Calculated properties

formula  space group  system  experimental value  functional  result
ordered In0.4Ga0.4Al0.2N  R3m, no. 160  -  -  PET-MAD-S 1.6 (machine-learned potential)  lowest optical phonon at the zone centre (negative if imaginary) 59.95 cm⁻¹
Ba3Lu2O7  I4/mmm  -  -  PBEsol  elastic constant C33 190.8 GPa; elastic constant C44 43.33 GPa; Poisson's ratio (Hill average) 0.281; longitudinal speed of sound in a polycrystal 4.858 km/s; transverse speed of sound in a polycrystal 2.682 km/s; elastic Debye temperature 350.7 K
ordered Cd0.4Zn0.6Se0.6Te0.4  R3m, no. 160  biaxial ε_∥ = +0.5%, (11-20) plane  -  PBEsol  lowest optical phonon at the zone centre (negative if imaginary) 25.16 cm⁻¹
RbPbIrH6  P3m1  -  -  PBEsol  hole mass (harmonic mean over directions) 1.491 m_e; shear modulus (Hill average) 9.92 GPa; Young's modulus (Hill average) 25.42 GPa; elastic constant C11 52.44 GPa; elastic constant C12 20.78 GPa
Bi4As2Se3  P-3m1  -  -  HSE06+D3  lattice constant a 4.156 Å; lattice constant c 16.75 Å; density 8.103 g/cm³; mean distance to the nearest neighbour 2.876 Å
Al2As5BGa2  R3m, no. 160  -  -  r²SCAN  electron effective mass 0.10 electron masses
AuBrCa2O2  R-3m, no. 166  biaxial ε_∥ = -3%, (0001) plane  -  HSE06  volume 19.2 Å³ per atom
AlNi  P213, no. 198  -  AlNi (CsCl structure, Pm-3m): resistivity = 9.8 μΩ cm (298 K)  PBEsol  phonon-limited resistivity at 300 K 20.5 μΩ cm
Ni2Ga2Al  P-3m1  -  -  RPA@r2SCAN  formation energy -0.48 eV per atom
Al2Ni  P-62m, no. 189  keeping the IrAl2 lattice  -  r²SCAN  resistivity from phonons at 300 K (in the basal plane) 22.46 μΩ cm; resistivity from phonons at 300 K (along c) 25.67 μΩ cm; electron-phonon coupling constant λ 0.505; electrons' mean free path at 300 K 7.561 nm
TaTi2SiC4  P3m1  -  -  AM05  formation energy -0.03 eV per atom
ordered Si0.5Ge0.5S2  I41/a, no. 88  -  -  HSE06+D3(BJ)  formation energy -0.66 eV per atom
Ba4LiAg3P4  Imm2  -  -  PBEsol  transverse speed of sound in a polycrystal 2.515 km/s; elastic Debye temperature 284.1 K
CrO2  Fm-3m, no. 225  keeping the WO2 lattice  -  GAM  lowest optical phonon at the zone centre (negative if imaginary) 225.9 cm⁻¹
O2PdRh delafossite  -  uniaxial ε_[11-20] = -3%, ε_⊥ = 0  -  PBEsol+DMFT  largest lasting moment of a d shell in the paramagnet 0.097 μB; largest instantaneous moment of a d shell 1.031 μB; mass enhancement of the quasiparticles 1.250
CoRh3Sn8  P422, no. 89  -  -  BEEF-vdW  formation energy -0.27 eV per atom